First-principles data

Q: What does GLLB-SC give for caesium peroxide (Immm) (+2% uniaxial strain along [001])?
A: The calculated lowest direct band-gap energy E$_{dir}$ is 4.825 eV.

Task: estimate the PBE+D3 result for B1 carborundum.
Answer: density of states within about 0.2 eV of the Fermi energy 0.141 states/eV per atom and relative energy vs. the Pmma polymorph -63.41 meV atom⁻¹

Task: estimate the MACE-MPA-0 (machine-learned potential) result for sodium bismuth disulfide (Fdd2).
Answer: average volume per atom 24.5 Å³ per atom

Q: What does r2SCAN+D3(BJ)-ATM give for NbRe$_{3}$S$_{6}$Se$_{2}$ (P3m1)?
A: The density of states within about 0.4 eV of the Fermi energy is 0.620 states/eV per atom and the spin polarization around the Fermi energy is 32.52 %.

Task: estimate the LDA result for RhAuPb$_{4}$ (I422).
Answer: density of states within about 0.2 eV of the Fermi energy 0.474 states/eV per atom

Q: What does MACE-MPA-0 (machine-learned potential) give for ordered AgTa$_{0.5}$Nb$_{0.5}$O$_{3}$ (R3)?
A: The C$_{44}$ is 29.67 GPa, the Poisson's ratio (Voigt–Reuss–Hill average) is 0.357, the polycrystalline P-wave velocity is 4.787 km/s, the shear sound speed (polycrystalline) is 2.260 km/s and the Debye temperature derived from elastic moduli is 324.6 K.

Q: What does PBE+D3(BJ) give for Re2S3Se (P3m1)?
A: The average volume per atom is 17.4 Å³ per atom.

Task: estimate the PBEsol result for Hf$_{2}$SnO$_{6}$ (I4/mmm).
Answer: ΔH$_{f}$ -2.91 eV/atom

Q: What does PBE give for GeCSi$_{6}$ (R3)?
A: The density of states within about 0.2 eV of the Fermi energy is 0.138 states/eV per atom.

Q: What does r2SCAN give for CoAl$_{3}$ (P4/mmm) (+2.4% biaxial strain in the (001) plane) (remark: doubtful)?
A: The strain energy E$_{s}$ is 10.95 meV atom⁻¹.

Q: What does PET-OMat-S (machine-learned potential) give for CoVSe$_{4}$ (Cmmm) (at 5 GPa)?
A: The average volume per atom is 18.6 Å³ per atom.

Task: estimate the PBEsol result for W2MoN3 (P-6m2) (+2% biaxial strain in the (0001) plane, other dimensions held).
Answer: density of states within about 0.2 eV of the Fermi energy 0.557 states/eV per atom, strain energy E$_{s}$ 20.67 meV atom⁻¹ and average in-plane normal stress (+ tensile, − compressive) 15.72 GPa

Task: estimate the PBE+U result for SbCoNi$_{2}$O$_{6}$ (R3).
Answer: average volume per atom 10.3 Å³ per atom

Task: estimate the AM05 result for LiYSeTe (P3m1).
Answer: electron band mass 0.54 m0

Q: What does PBE give for Mg$_{3}$B$_{2}$S$_{6}$ (Pnnm)?
A: The calculated bandgap energy is 1.79 eV.

Q: What does LDA give for ordered Hf$_{0.2}$Zr$_{0.8}$N (I4/m) (-1.5% uniaxial strain along [001], other dimensions held)?
A: The density of states within about 0.2 eV of the Fermi energy is 0.300 states/eV per atom, the strain energy E$_{s}$ is 5.612 meV atom⁻¹ and the σ$_{uniaxial}$ (tensile > 0) is -10.63 GPa.

Q: What does PBEsol give for ordered In$_{0.5}$Ga$_{1.5}$O$_{3}$ (R3)?
A: The electron band mass is 0.20 m0.

Task: estimate the PET-OMat-S (machine-learned potential) result for ordered Zr$_{0.25}$Ti$_{0.75}$Si (Pm) (+0.75% biaxial strain in the (001) plane).
Answer: strain energy E$_{s}$ 1.474 meV atom⁻¹ and average in-plane normal stress (+ tensile, − compressive) 1.959 GPa

Task: estimate the PBE result for ordered ZnS$_{0.25}$Se$_{0.5}$Te$_{0.25}$ (Pmm2) (-2% uniaxial strain along [100]) (remark: doubtful).
Answer: hole conductivity effective mass (directional harmonic mean) 0.255 m0

Q: What does PBE give for HfNiGe2Si2 (F222)?
A: The density of states within about 0.2 eV of the Fermi energy is 0.569 states/eV per atom.

Q: What does LAK give for RuW2NbO8 (Cmmm) (+1.5% uniaxial strain along [001]) (remark: doubtful)?
A: The density of states within about 0.4 eV of the Fermi energy is 0.322 states/eV per atom.

Task: estimate the MACE-MPA-0 (machine-learned potential) result for Ti$_{2}$Fe$_{4}$InAs (R$\bar{3}$m).
Answer: C$_{44}$ 67.84 GPa

Task: estimate the LDA result for Sr$_{3}$ZrTi$_{2}$O$_{9}$ (P$\bar{3}$m1) (+3% uniaxial strain along [0001]).
Answer: hole conductivity effective mass (directional harmonic mean) 1.165 m0, strain energy E$_{s}$ 7.454 meV atom⁻¹ and σ$_{uniaxial}$ (tensile > 0) 6.564 GPa

Task: estimate the r2SCAN result for SrCaAsI (Pmm2) (+1% biaxial strain in the (001) plane, other dimensions held).
Answer: hole conductivity effective mass (directional harmonic mean) 0.913 m0